Simulation summary

trigonal Au3FeC6N6 (P-31m) by r2SCAN meta-GGA -> magnetic moment 0.04 μB per atom
tetragonal Nb-Al-W compound Nb2AlW12 (I4/m) by r2SCAN meta-GGA -> density of states within about 0.4 eV of the Fermi level 0.551 states/eV per atom